Calculated properties

formula, symmetry, system, functional, remark, result, experiment
triclinic NiCO5, No. 1, spins 90° spiral, rVV10, -, largest spin moment on one atom 1.165 μB; energy relative to the parallel start 0.084 meV per Ni atom, -
In4ZrTe4, P-1, -, r2SCAN, without LO-TO splitting, top optical phonon 165 cm⁻¹, -
cubic Fe15Pt, No. 221, -1% uniaxial strain along [001], r2SCAN, -, net moment 2.47 μB per atom, -
TaW7, Cmmm, -, HSE06, -, volume 16.0 Å³ per atom, -
rhombohedral PdCoSe3, No. 161, -, r2SCAN, -, energy of formation -0.26 eV per atom, -
tetragonal PbCdP2, No. 115, -, BLYP, -, density of states within about 0.2 eV of the Fermi level 0.148 states/eV per atom, -
monoclinic TaFeTe3, No. 11, spins alternating (010) planes, r2SCAN+D3(BJ), doubtful: it includes the strain energy of another functional's geometry, energy relative to the ferromagnetic start -52.75 meV per Fe atom, -
orthorhombic Ni4Pt3, No. 71, spins alternating (110) planes, PBEsol, -, net moment 0.00 μB per atom, -
tetragonal AuRb2K3O2Te, No. 115, -, r2SCAN, -, mean electron mass 0.94 electron masses, -
VPtS3Se, Pm, on the lattice of SnPtS3Se, r2SCAN+rVV10, -, net moment 0.19 μB per atom, -
B6PN3Sb2, P3m1, -, PBEsol, -, lowest optical phonon at the zone centre (negative if imaginary) -71.16 cm⁻¹, -
tetragonal Al2Rh2Y, No. 139, -, mBEEF, -, volume 17.6 Å³ per atom, -
rhombohedral Sb2S3 (antimony trisulfide), No. 167, -, LDA, doubtful: it includes the strain energy of another functional's geometry, energy of formation -0.24 eV per atom, "Sb2S3 (amorphous): formation enthalpy -35.2 kcal/mol (298 K, orange form)"
tetragonal HgCuAgSiS4, No. 82, -, PBEsol, -, theoretical band gap 0.39 eV, -
cubic CdO (cadmium oxide), No. 216, -, LDA, doubtful: it includes the strain energy of another functional's geometry, energy relative to the wurtzite structure 12.06 meV/atom, -
orthorhombic Ni3Pd3Fe2, No. 47, -1% biaxial strain in the (001) plane, mBEEF, -, net moment 1.25 μB per atom, -
orthorhombic PtCu5TaTi, No. 25, -1.2% biaxial strain in the (001) plane, PET-MAD-S 1.6 (machine-learned potential), -, "energy relative to the unstrained cell 3.192 meV/atom; mean in-plane stress, positive in tension -3.226 GPa", -
tetragonal Ni2PdTiGe2, No. 99, -, PET-OMat-S (machine-learned potential), -, energy of formation -0.46 eV per atom, -
Ni6Al5Ge, Cmmm, -, PET-OMat-S (machine-learned potential), -, bulk modulus 157 GPa, -
Mo4Ir, I4/m, -, PET-OMat-S (machine-learned potential), -, bulk modulus 256 GPa, -
orthorhombic AgAuLa2Mg4, No. 38, +3.6% biaxial strain in the (010) plane, r2SCAN, -, theoretical band gap 0.00 eV, -
tetragonal SnAlTa4, No. 97, -, PBEsol, -, bulk modulus 185 GPa, -
triclinic C16H20Te2, No. 2, -, HSE06+D3(BJ), -, theoretical band gap 2.84 eV, -
cubic NbO (niobium monoxide), No. 221, -1.5% uniaxial strain along [111], r2SCAN, -, lattice constant a 4.209 Å; density 7.277 g/cm³; mean distance to the nearest neighbour 2.105 Å; shortest distance from O to its first shell of neighbours 2.105 Å; longest distance from O to its first shell of neighbours 2.105 Å; mean transverse strain 0.452 %, "unstrained NbO (Pm-3m): density 7.3 g/cm³ (X-ray); unstrained NbO (cubic, Pm-3m): a = 4.211 Å"
monoclinic SnBa2Te3, No. 15, "+1.5% biaxial strain in the (001) plane, other dimensions held", HSE06, -, theoretical band gap 2.35 eV, -
hexagonal ZrTe2 (zirconium ditelluride), No. 186, -, r2SCAN, -, density of states within about 0.2 eV of the Fermi level 0.252 states/eV per atom, -
orthorhombic AlCa2Ba, No. 63, -, r2SCAN, -, theoretical band gap 0.00 eV, -
tetragonal CuFeAg2P2O8, No. 81, -, PBEsol, -, volume 13.1 Å³ per atom, -
tetragonal Al2NiFe, No. 123, -, PBEsol, -, density 6.059 g/cm³; mean distance to the nearest neighbour 2.452 Å; lattice constant a 2.870 Å; lattice constant c 5.607 Å; mean distance from the Ni site to its 8 nearest neighbours 2.495 Å, -
monoclinic MgGeSbAs, No. 5, -, PBEsol0, -, theoretical band gap 1.46 eV, -
monoclinic HfGe2Si3N8, No. 9, -, r2SCAN, -, mean distance from the Hf site to its 4 nearest neighbours 2.018 Å, -
rhombohedral La2SeH4, No. 166, -, MACE-MPA-0 (machine-learned potential), -, volume 15.5 Å³ per atom, -